Computed values

Calculations on MgGa12Al6 (R-3m, #166) with r²SCAN yield a volume of 18.4 Å³/atom.